DFT results

Within DFT-HSE06, ordered Hf0.5Zr0.5B2 (space group P6/mmm, hexagonal) is found to have a density of states within about 0.2 eV of the Fermi energy of 0.092 states/eV per atom.

Within DFT-HSE06, ordered LaHg3Si0.5Ge0.5 (space group Amm2, orthorhombic) is found to have a density of states within about 0.2 eV of the Fermi energy of 0.233 states/eV per atom.

NbMoRuCo (space group F-43m, cubic) (+1.2% [111] uniaxial strain) was studied in AM05, where its density of states within about 0.2 eV of the Fermi energy equals 1.559 states/eV per atom, its average electron speed at the Fermi level equals 1.859 10⁵ m/s, its spin polarization near the Fermi level equals -28.92 % and its largest single-site spin moment (m_max) equals 0.507 μ_B.

Within OFR2, V5Pd (space group P4/mmm, tetragonal) is found to have a density of states within about 0.2 eV of the Fermi energy of 1.080 states/eV per atom.

Within optB86b-vdW, Sc2Ti6N (space group Fm-3m, cubic) (-3% [001] uniaxial strain) is found to have a density of states within about 0.2 eV of the Fermi energy of 1.280 states/eV per atom.

Nb2Ru5Co (space group Pmmm, orthorhombic) was studied in DFT-PBEsol, where its density of states within about 0.2 eV of the Fermi energy equals 1.091 states/eV per atom.

In2Al2NAs3 (space group P3m1) (on the lattice of In2Ga2NAs3) was studied in DFT (LDA), where its density of states within about 0.2 eV of the Fermi energy equals 0.102 states/eV per atom.

Cu5Zn4Tl (space group P4/mmm) was studied in DFT-r2SCAN, where its density of states within about 0.2 eV of the Fermi energy equals 0.239 states/eV per atom.

Within LAK, TiMoN (space group I4_1md, tetragonal) (+1% [110] uniaxial strain) is found to have a density of states within about 0.2 eV of the Fermi energy of 0.680 states/eV per atom.

MnVSe3 (space group P2_1/m, monoclinic) ((001)-plane biaxial strain: +2.25%) was studied in DFT-r2SCAN, where its density of states within about 0.2 eV of the Fermi energy equals 0.360 states/eV per atom and its largest single-site spin moment (m_max) equals 3.849 μ_B.

Within DFT (LDA), Cu2GeS3 (space group Imm2, orthorhombic) (at 5 GPa) is found to have a density of states within about 0.2 eV of the Fermi energy of 0.068 states/eV per atom.

Within DFT-HSE06, ZrNbSe4 (space group P2/m, monoclinic) (+3% [001] uniaxial strain) is found to have a density of states within about 0.2 eV of the Fermi energy of 0.298 states/eV per atom.

Within WC, rock-salt ZrN is found to have a density of states within about 0.2 eV of the Fermi energy of 0.334 states/eV per atom and an average electron speed at the Fermi level of 10.16 10⁵ m/s.

Au2Pb3 (space group P6_3/mmc, hexagonal) (biaxially strained by +1% in the (0001) plane, cell otherwise fixed) was studied in vdW-DF, where its density of states within about 0.2 eV of the Fermi energy equals 0.555 states/eV per atom, its elastic strain energy equals 2.347 meV/atom and its average in-plane stress (tensile positive) equals 1.001 GPa.

Within DFT-r2SCAN, CoAgInBi (space group Pmn2_1, orthorhombic) (-2.25% [100] uniaxial strain) is found to have a density of states within about 0.2 eV of the Fermi energy of 0.576 states/eV per atom, an elastic strain energy of 1.903 meV/atom and a uniaxial normal stress (compression negative) of -1.198 GPa.

Within DFT-r2SCAN, LaLuSi2 (space group Amm2) is found to have a density of states within about 0.2 eV of the Fermi energy of 0.623 states/eV per atom, an average electron speed at the Fermi level of 3.481 10⁵ m/s, a Voigt–Reuss–Hill shear modulus of 50.01 GPa, a Hill Young's modulus E_H of 124.5 GPa, a Poisson's ratio (Voigt–Reuss–Hill average) of 0.245 and an isotropic aggregate V_P of 4.714 km/s.

TaNb4Ru5 (space group P2/m) (+2.4% uniaxial strain along [001], other dimensions held) was studied in vdW-DF-cx, where its density of states within about 0.2 eV of the Fermi energy equals 0.689 states/eV per atom.

Within DFT-HSE06, Sc2Pd2Pb (space group P4/mbm, tetragonal) ((110)-plane biaxial strain: -1.5%) (remark: doubtful) is found to have a density of states within about 0.2 eV of the Fermi energy of 0.326 states/eV per atom.

Within DFT-r2SCAN, MoN (space group P6_3/mmc, hexagonal) (+2.4% [1-100] uniaxial strain) is found to have a density of states within about 0.2 eV of the Fermi energy of 0.370 states/eV per atom, an elastic strain energy of 9.187 meV/atom and a uniaxial normal stress (compression negative) of 12.05 GPa.

Within DFT-PBEsol, Zr2Ta3NbN2 (space group P4mm) (+1.6% biaxial strain in the (001) plane) is found to have a density of states within about 0.2 eV of the Fermi energy of 0.605 states/eV per atom, an elastic strain energy of 7.602 meV/atom and an average in-plane stress (tensile positive) of 4.984 GPa.

ZrMnGaC (space group P-6m2, hexagonal) was studied in DFT-r2SCAN, where its density of states within about 0.2 eV of the Fermi energy equals 0.503 states/eV per atom, its spin polarization near the Fermi level equals 29.14 % and its largest single-site spin moment (m_max) equals 2.862 μ_B.

PuIr3B2 (space group P6/mmm, hexagonal) was studied in DFT-r2SCAN, where its density of states within about 0.2 eV of the Fermi energy equals 0.384 states/eV per atom, its spin polarization near the Fermi level equals 64.71 % and its largest single-site spin moment (m_max) equals 4.935 μ_B.

La3NiO (space group Pm-3m, cubic) was studied in DFT-r2SCAN, where its density of states within about 0.2 eV of the Fermi energy equals 1.277 states/eV per atom.

Nb2WCo5 (space group Imm2, orthorhombic) (lattice parameters set to Nb2WMo5 values) was studied in DFT-HSE06, where its density of states within about 0.2 eV of the Fermi energy equals 0.560 states/eV per atom, its spin polarization near the Fermi level equals -2.43 % and its largest single-site spin moment (m_max) equals 2.375 μ_B.

Within DFT-r2SCAN, Pd7Al (space group Fm-3m, cubic) is found to have a density of states within about 0.2 eV of the Fermi energy of 1.269 states/eV per atom.

Within OFR2, epsilon-Ti2N is found to have a density of states within about 0.2 eV of the Fermi energy of 0.471 states/eV per atom.

Within HSE12s, SrAgAl (space group P-62m, hexagonal) (lattice parameters set to SrAgIn values) is found to have a density of states within about 0.2 eV of the Fermi energy of 0.506 states/eV per atom.

Ba4Sn (space group I4/m, tetragonal) was studied in DFT-HSE06, where its density of states within about 0.2 eV of the Fermi energy equals 0.721 states/eV per atom, its Voigt–Reuss–Hill shear modulus equals 6.67 GPa, its Hill Young's modulus E_H equals 16.77 GPa, its single-crystal elastic constant C11 equals 13.87 GPa, its single-crystal elastic constant C12 equals 8.36 GPa and its single-crystal elastic constant C13 equals 7.81 GPa.

Ta2CuCS2 (space group P3m1, trigonal) was studied in LAK, where its density of states within about 0.2 eV of the Fermi energy equals 0.208 states/eV per atom.

Within TM, Ta2NbIr3Ga3 (space group Amm2, orthorhombic) (lattice parameters set to Ta2NbIr3Al3 values) is found to have a density of states within about 0.2 eV of the Fermi energy of 0.378 states/eV per atom.

1T-TaS2 (-1% [11-20] uniaxial strain) was studied in HSE06+D3(BJ), where its density of states within about 0.2 eV of the Fermi energy equals 0.384 states/eV per atom and its average electron speed at the Fermi level equals 6.776 10⁵ m/s.

Within MS0, WSn2S3Te2Se (space group Cm, monoclinic) is found to have a density of states within about 0.2 eV of the Fermi energy of 0.517 states/eV per atom.